W on Ga's site with added H near the interface of amorphous SiO2 on amorphous InGaZnO4, 0.3 Å into the amorphous InGaZnO4 from interface 1 | r2SCAN (remark: one site in one model; the passivant doesn't stay bonded at the defect; includes a wider rearrangement of the stack; not checked against measurements) | binding energy (positive if bound) relative to a free H atom (charge +1 before and after): 2.26 eV